Sc₃Au₂In (No. 123) by SevenNet-l3i5 (machine-learned potential) → bulk modulus B 83 GPa
BaHgBi (No. 194) by PBEsol → bulk modulus B 32 GPa
Pb2GeI6 (R-3m) by rVV10 → bulk modulus B 18 GPa
Zr₄Ti₄Ag₃Au (No. 107) by SevenNet-l3i5 (machine-learned potential) → bulk modulus B 114 GPa
ZrInAl₂ (No. 123) by MACE-MPA-0 (machine-learned potential) → bulk modulus B 92 GPa
Cd3S2Se (R3m) by r2SCAN → bulk modulus B 57 GPa
Fe₂CrCSn (No. 123) by HSE06 (remark: doubtful) → bulk modulus B 75 GPa
Ta₃Cr₄ (No. 139), keeping the Ta₃Nb₄ lattice by MACE-MPA-0 (machine-learned potential) → bulk modulus B 17 GPa